## gas-phase reaction Sr(allyl)2 → Sr(allyl) + allyl
a collision-limit estimate on ωB97M-V//PBE0-D3(BJ) results
remark: not checked against measurements
log10 of an upper bound on the high-pressure rate constant in s⁻¹ (200 °C): -8.1
log10 of an upper bound on the high-pressure rate constant in s⁻¹ (300 °C): -3.4
log10 of an upper bound on the high-pressure rate constant in s⁻¹ (400 °C): -0.1

## gas-phase reaction TiI3 → TiI2 + I
a collision-limit estimate on ωB97M(2)//PBE0-D3(BJ) results
remark: not checked against measurements
log10 of an upper bound on the high-pressure rate constant in s⁻¹ (200 °C): -15.0
log10 of an upper bound on the high-pressure rate constant in s⁻¹ (300 °C): -9.5
log10 of an upper bound on the high-pressure rate constant in s⁻¹ (400 °C): -5.6

## gas-phase reaction NbI2 → NbI + I
a collision-limit estimate on ωB97M-V//PBE0-D3(BJ) results
remark: not checked against measurements; unsure, as CCSD(T) disagrees
log10 of an upper bound on the high-pressure rate constant in s⁻¹ (200 °C): -20.3
log10 of an upper bound on the high-pressure rate constant in s⁻¹ (300 °C): -14.0
log10 of an upper bound on the high-pressure rate constant in s⁻¹ (400 °C): -9.6

## gas-phase reaction PCl2Br → PCl2 + Br
a collision-limit estimate on ωB97M-V//PBE0-D3(BJ) results
remark: not checked against measurements
log10 of an upper bound on the high-pressure rate constant in s⁻¹ (200 °C): -11.1
log10 of an upper bound on the high-pressure rate constant in s⁻¹ (300 °C): -6.3
log10 of an upper bound on the high-pressure rate constant in s⁻¹ (400 °C): -3.0

## the gas-phase reaction Ru(dmp)3 → Ru(dmp)2 + dmp, dmp: 3-dimethylaminopropyl
a collision-limit estimate on ωB97M(2)//PBE0-D3(BJ) results
remark: not checked against measurements
log10 of an upper bound on the high-pressure rate constant in s⁻¹ (200 °C): -0.1
log10 of an upper bound on the high-pressure rate constant in s⁻¹ (300 °C): 3.6
log10 of an upper bound on the high-pressure rate constant in s⁻¹ (400 °C): 6.2

## gas-phase reaction YCl2(SH) → YCl2 + SH
a collision-limit estimate on ωB97M(2)//PBE0-D3(BJ) results
remark: not checked against measurements
log10 of an upper bound on the high-pressure rate constant in s⁻¹ (200 °C): -25.4
log10 of an upper bound on the high-pressure rate constant in s⁻¹ (300 °C): -18.0
log10 of an upper bound on the high-pressure rate constant in s⁻¹ (400 °C): -12.8

## gas-phase reaction CFCl3 → CCl3 + F
a collision-limit estimate on ωB97M(2)//PBE0-D3(BJ) results
remark: not checked against measurements
log10 of an upper bound on the high-pressure rate constant in s⁻¹ (200 °C): -30.5
log10 of an upper bound on the high-pressure rate constant in s⁻¹ (300 °C): -22.1
log10 of an upper bound on the high-pressure rate constant in s⁻¹ (400 °C): -16.2

## gas-phase reaction SiCpCl3 → SiCpCl2 + Cl
a collision-limit estimate on PBE0-D3(BJ) results
remark: not checked against measurements
log10 of an upper bound on the high-pressure rate constant in s⁻¹ (200 °C): -32.5
log10 of an upper bound on the high-pressure rate constant in s⁻¹ (300 °C): -23.8
log10 of an upper bound on the high-pressure rate constant in s⁻¹ (400 °C): -17.7

## gas-phase reaction Zn(SiH3)2 → Zn(SiH3) + SiH3
a collision-limit estimate on CCSD(T)//PBE0-D3(BJ) results
remark: not checked against measurements
log10 of an upper bound on the high-pressure rate constant in s⁻¹ (200 °C): -12.8
log10 of an upper bound on the high-pressure rate constant in s⁻¹ (300 °C): -7.4
log10 of an upper bound on the high-pressure rate constant in s⁻¹ (400 °C): -3.5

## gas-phase reaction Pd(PMe3)2 → Pd(PMe3) + PMe3
a collision-limit estimate on CCSD(T)//PBE0-D3(BJ) results
remark: not checked against measurements
log10 of an upper bound on the high-pressure rate constant in s⁻¹ (200 °C): -0.4
log10 of an upper bound on the high-pressure rate constant in s⁻¹ (300 °C): 2.9
log10 of an upper bound on the high-pressure rate constant in s⁻¹ (400 °C): 5.1

## gas-phase reaction YCl2(OiPr) → YCl2 + OiPr
a collision-limit estimate on r²SCAN-D4//PBE0-D3(BJ) results
remark: not checked against measurements
log10 of an upper bound on the high-pressure rate constant in s⁻¹ (200 °C): -34.3
log10 of an upper bound on the high-pressure rate constant in s⁻¹ (300 °C): -25.1
log10 of an upper bound on the high-pressure rate constant in s⁻¹ (400 °C): -18.6

## gas-phase reaction RhCp(vtms)(CO) → RhCp(vtms) + CO, vtms: vinyltrimethylsilane
a collision-limit estimate on CCSD(T)//PBE0-D3(BJ) results
remark: not checked against measurements
log10 of an upper bound on the high-pressure rate constant in s⁻¹ (200 °C): -0.2
log10 of an upper bound on the high-pressure rate constant in s⁻¹ (300 °C): 2.9
log10 of an upper bound on the high-pressure rate constant in s⁻¹ (400 °C): 5.1